Simulation summary

compound	symmetry	case	functional	result
InGa3P2Sb2	Cc	-	PET-OMat-S (machine-learned potential)	longitudinal sound speed in the polycrystalline material 4.341 km s⁻¹; aggregate shear-wave velocity V_S 2.481 km s⁻¹; Debye temperature derived from elastic moduli 274.4 K
CuNbO3	P21/c	+1% biaxial strain in the (001) plane	MACE-MPA-0+D3(BJ) (machine-learned potential)	strain energy 1.502 meV per atom; average in-plane normal stress (+ tensile, − compressive) 2.079 GPa
In4GaN5	I-4	-1.2% biaxial strain in the (001) plane	GFN1-xTB (tight binding)	strain energy 1.556 meV per atom; average in-plane normal stress (+ tensile, − compressive) -1.308 GPa
MgRuCo2C	P4/mmm, tetragonal	-	optPBE-vdW	net spin moment 0.14 μB/atom